Calculated properties

## low-density a-InGaZnO4 model with ρ = 5.24 g·cm⁻³, Ga atom (neighbours O at 1.96, 1.97, 2.00 and 2.01 Å; H at 1.58 Å; nearest metal Zn at 2.93 Å; 1.58 Å from the defect) at interstitial H (charge -1; as H on metal; nearest metals Ga at 1.6 Å, In at 2.7 Å, Ga at 2.7 Å, Ga at 2.9 Å and Zn at 2.9 Å)
HSE06 on r2SCAN geometries results
remark: such values missed their lab check; a learned potential made the glass; usually not the lowest form at this charge
quadrupole coupling C_Q of ⁷¹Ga: -30.4 MHz
field-gradient asymmetry η: 0.73